When a complex of an arsenic dopant on a nitrogen site and a manganese dopant on a gallium site (As_N–Mn_Ga) in wurtzite GaN (space group P63mc) (charge 0, spin 2, about C3v symmetry, nucleus: Ga with 4 N at 1.92 to 1.99 Å, 2.8 Å from the atom with the most spin, mean of 3 alike) is calculated with hybrid DFT (HSE06) (remark: the isotropic part lacks core polarization), the isotropic hf interaction constant a of ⁶⁹Ga is 4.60 MHz and the ⁶⁹Ga anisotropic hyperfine parameter b (A∥ = a + 2b) is 0.65 MHz.